First-principles data

rutile TiO2 with 1 Pb for Ti and 2 interstitial H in 8 formula units (lowest arrangement found, stress-free, space group Cm, the ideal rutile cell's axes a ≤ b) was studied in DFT-LDA (remark: the same calculation in r2SCAN+rVV10 missed its lab check; one mode may be slightly unstable; undoped rutile TiO2 comes out much too soft), where its soft-mode frequency along the c axis equals 125 cm-1, its a-axis soft-mode contribution normalized to the a-axis ionic dielectric constant equals 0.34 and its soft-mode fraction of the ionic dielectric tensor component ε_ion,cc equals 0.10.